DFT results

Crystal; Symmetry; System; Functional; Field gradient Vzz at O [10²¹ V/m²]; Asymmetry η of the gradient at O; Quadrupole coupling of ¹⁷O [MHz]; Frequency of ¹⁷O's highest NQR line [MHz]
NiO; No. 194; element: O; r2SCAN+U; 1.39; 0.00; 0.86; 0.26